Simulation summary

Am1 Fe1 O6 Te1 in P$\bar{3}$1c, no. 163 | r²SCAN+U | V$_{zz}$ at the Fe nucleus 2.53 ×10²¹ V/m² | η$_Q$(Fe) 0.15 | V$_{zz}$ at the Te nucleus 1.94 ×10²¹ V/m² | η$_Q$(Te) 0.45 | V$_{zz}$ at the O nucleus 9.73 ×10²¹ V/m² | η$_Q$(O) 0.54
Ba3 Ge2 Zn4 in C2/m, no. 12 | r2SCAN | saturation magnetisation μ_0M_s 0.035 T | P(E$_F$) 9 %